r²SCAN+rVV10 with HSE06 band edges predicts that monolayer SnSe2 on TaC(100) (remark: the sheet didn't stay whole; this method failed a lab check: a barrier's change between two contacts, against spectra) has an n-type Schottky barrier of 0.0509 eV and a p-type Schottky barrier of 1.38 eV.

r²SCAN+rVV10 with HSE06 band edges gives P4/nmm Ba2OTe(001) covered by P63/mmc VP(10-10) (remark: this method failed a lab check: a barrier's change between two metals on one substrate) an n-type Schottky barrier of 1.47 eV and a p-type Schottky barrier of 0.947 eV.

r²SCAN+rVV10 with HSE06 band edges predicts that Cu(111) on LaAlO3(11−20) (rhombohedral perovskite structure) has an n-type Schottky barrier of 1.71 eV.

r²SCAN with HSE06 band edges predicts that CdZnTe2(001) with a Tl overlayer (remark: this method failed a lab check: a barrier's change between two contacts on one III–V crystal; this method failed a lab check: a barrier's change between two nitrides or other such compounds on Si or Ge) has an n-type Schottky barrier of 0.782 eV and a p-type Schottky barrier of 0.695 eV.

r²SCAN+rVV10 with HSE06 band edges predicts that I4/mcm BaTe2(112) covered by Fm-3m Pb(100) (remark: this method failed a lab check: a barrier's change between two metals on one substrate) has an n-type Schottky barrier of 0.713 eV and a p-type Schottky barrier of 0.367 eV.

r²SCAN+rVV10 with HSE06 band edges predicts that Fm-3m MgS(100) covered by Pm-3m TmTl(100) (remark: this method failed a lab check: a barrier's change between two metals on one substrate; 4f levels left out) has an n-type Schottky barrier of 0.535 eV and a p-type Schottky barrier of 3.30 eV.

r²SCAN+rVV10 with HSE06 band edges predicts that P63/mmc Ti(0001) on I-42d SiO2(100), fit 2 (remark: this method failed a lab check: a barrier's change between two metals on one substrate) has an n-type Schottky barrier of 2.48 eV and a p-type Schottky barrier of 5.35 eV. In experiments on Ti on SiO2 (amorphous), the Schottky barrier for electrons is 2.7 eV (film, metal-SiO2-Si(100) tunnel diodes, oxide 2-4 nm, mean value, C-V curves).

r²SCAN+rVV10 with HSE06 band edges predicts that Pnnm Pd2B(010) on Cmce Ba5Sb4(100) (remark: this method failed a lab check: a barrier's change between two metals on one substrate) has an n-type Schottky barrier of 0.213 eV and a p-type Schottky barrier of 0.501 eV.

r²SCAN+rVV10 with HSE06 band edges gives F-43m GaN(110) covered by P6/mmm ThNi2(10-11) (remark: this method failed a lab check: a barrier's change between two metals on one substrate) an n-type Schottky barrier of 1.03 eV and a p-type Schottky barrier of 1.97 eV.

r²SCAN+rVV10 with HSE06 band edges gives Fd-3m LiGa(111) on P-3m1 Ge2Sb2Te5(0001) (remark: this method failed a lab check: a barrier's change between two metals on one substrate) an n-type Schottky barrier of -0.205 eV and a p-type Schottky barrier of 0.538 eV.

r²SCAN+rVV10 with HSE06 band edges gives ML GaTe in contact with Sc(0001) (remark: the sheet didn't stay whole; this method failed a lab check: a barrier's change between two contacts, against spectra) an n-type Schottky barrier of 0.886 eV and a p-type Schottky barrier of 1.24 eV.

r²SCAN+rVV10 with HSE06 band edges gives P-3m1 BaMg2Sb2(0001) covered by Im-3m W(110), coincidence cell 2 (remark: this method failed a lab check: a barrier's change between two metals on one substrate) an n-type Schottky barrier of 0.225 eV and a p-type Schottky barrier of 0.941 eV.

r²SCAN with HSE06 band edges gives CdZnTe2(110) with a La overlayer (remark: this method failed a lab check: a barrier's change between two contacts on one III–V crystal; this method failed a lab check: a barrier's change between two nitrides or other such compounds on Si or Ge) an n-type Schottky barrier of 0.0332 eV and a p-type Schottky barrier of 1.44 eV.

r²SCAN+rVV10 with HSE06 band edges predicts that P21/c As2Se3(010) covered by I41md NbP(101) (remark: this method failed a lab check: a barrier's change between two metals on one substrate) has an n-type Schottky barrier of 1.16 eV and a p-type Schottky barrier of 0.803 eV.

r²SCAN+rVV10 with HSE06 band edges predicts that Fm-3m Li2O(111) covered by P42/mnm RuO2(101) (remark: this method failed a lab check: a barrier's change between two metals on one substrate) has an n-type Schottky barrier of 5.58 eV and a p-type Schottky barrier of 1.08 eV.

r²SCAN+rVV10 with HSE06 band edges predicts that R3c BiAlO3(11-20) covered by I4/mmm TiGa3(112) (remark: this method failed a lab check: a barrier's change between two metals on one substrate) has an n-type Schottky barrier of 0.576 eV and a p-type Schottky barrier of 3.10 eV.

r²SCAN+rVV10 with HSE06 band edges predicts that R-3m PtCoO2(0001) on Pnma LaInO3(110), fit 2 (remark: this method failed a lab check: a barrier's change between two metals on one substrate) has an n-type Schottky barrier of 2.79 eV and a p-type Schottky barrier of 1.56 eV.

r²SCAN+rVV10 with HSE06 band edges gives Pm-3m NbRh3(100) on Cmc21 Ca3Ti2O7(100) (remark: this method failed a lab check: a barrier's change between two metals on one substrate) an n-type Schottky barrier of 0.260 eV and a p-type Schottky barrier of 3.77 eV.

r²SCAN+rVV10 with HSE06 band edges gives Ni(111) on BaF2(111) (fluorite structure) an n-type Schottky barrier of 3.50 eV.

r²SCAN+rVV10 with HSE06 band edges predicts that Pmn21 AgCd2GaS4(010) covered by P63/mmc Cr2AlC(10-10) (remark: this method failed a lab check: a barrier's change between two metals on one substrate) has an n-type Schottky barrier of 0.549 eV and a p-type Schottky barrier of 1.68 eV.

r²SCAN+rVV10 with HSE06 band edges gives ML GaTe in contact with Fe(110) (remark: this method failed a lab check: a barrier's change between two contacts, against spectra) an n-type Schottky barrier of 0.636 eV and a p-type Schottky barrier of 1.49 eV.

r²SCAN+rVV10 with HSE06 band edges gives P63mc BeO(11-20) covered by P6/mmm ScB2(10-11) (remark: this method failed a lab check: a barrier's change between two metals on one substrate) an n-type Schottky barrier of 4.72 eV and a p-type Schottky barrier of 4.87 eV.

r²SCAN+rVV10 with HSE06 band edges predicts that Os(0001) on LaScO3(100) (orthorhombic perovskite structure) has an n-type Schottky barrier of 2.84 eV.

r²SCAN+rVV10 with HSE06 band edges predicts that LaOBr(001) covered by Ru(0001) has an n-type Schottky barrier of 1.56 eV.